Computed values

According to HSE, triclinic PdSeCl [P-1] has a calculated energy band gap of 1.1 eV. At the r²SCAN level, orthorhombic ZnFe2Mn5C2 [Immm] shows a mass density of 6.55 g/cm³, a decomposition energy (negative if stable) of 98 meV per atom, a cohesive energy of 4.20 eV atom⁻¹ and a density of states at the Fermi level of 0.73 per eV per atom. At the r²SCAN level, rhombohedral BiBO3 [R-3c] shows a calculated energy band gap of 3.0 eV. According to r2SCAN+U, CrW2O6 [P42/mnm] has a maximum atomic magnetic moment μ_max of 2.55 Bohr magnetons, a net magnetization of 0.70 T and an energy gain of the FM state over the most stable alternative spin configuration of 14.3 meV per magnetic atom. At the r2SCAN+U level, CoF4 [I41md] shows a current spin polarization along the optimal direction of 0.0 %, a maximal altermagnetic spin-splitting energy of 0.00 eV, an average altermagnetic spin splitting of 0.000 eV and an energy of the lowest non-altermagnetic order relative to the lowest altermagnetic order of -1.7 meV per magnetic atom. According to a learned potential, on a structure that the potential relaxed and DFT didn't, tetragonal AlNi2 [I4/mmm] has a MLIP-relaxed volume (no DFT relaxation) of 11.37 Å3/atom, a MLFF formation energy E_form of the MLFF-optimised structure without DFT re-optimisation of -0.452 eV atom⁻¹ and a machine-learned force field energy above the hull of competing phases (MLFF-optimised geometry, not optimised by DFT) of 78 meV per atom. At the r²SCAN level, orthorhombic TcCr3O8 [Cmmm] shows a volume of 10 Å3/atom. According to GGA-PBE, monoclinic NaAsS2 [P21/c] has a formation energy of -0.6 eV atom⁻¹.